First-principles data

cubic NpTe (Fm-3m), (110) slab, t_film = 4.3 Å / r²SCAN / magnetic moment 2.50 μB/atom
tetragonal Au8V (I4/mmm), (001) slab, t_film = 4.0 Å / PBEsol (remark: not the ground state) / magnetic moment 0.32 μB/atom
Ir3Co4 (P-1), (001) surface, 11.6 Å film / PBEsol / magnetic moment 0.78 μB/atom
CoCr3, film with its surfaces parallel to the (001) planes, film thickness ~8 Å, {110}-oriented with respect to the parent cubic axes, Ni in place of the outermost Co / PBEsol (remark: doubtful) / magnetic moment 0.58 μB/atom
orthorhombic ordered Nb0.75Ta0.25CoSi (Pmm2) / r²SCAN / magnetic moment 0.37 μB/atom
tetragonal Fe2ScV (P4/mmm), (110) slab, t_film = 6.2 Å / r²SCAN (remark: doubtful) / magnetic moment 0.43 μB/atom
monoclinic Co8Fe3Pd2 (C2/m) / SCAN+rVV10 / magnetic moment 1.81 μB/atom
Li3CeSb2 (P-3m1), (10-10) surface, 3.9 Å film / r²SCAN / magnetic moment 0.17 μB/atom
orthorhombic C3FeLa3 (Cmcm), (001) slab, t_film = 8.2 Å / HSE06 / magnetic moment 0.27 μB/atom
tetragonal Co4Pt (I4/m) / PBEsol / magnetic moment 1.40 μB/atom
Li2UBr6 (P-31c), sheet, 1 layer / LDA+U (remark: not the ground state) / magnetic moment 0.22 μB/atom
rhombohedral C2MnO6 (R-3), 2D form, number of layers: 2 / HSE06 / magnetic moment 0.33 μB/atom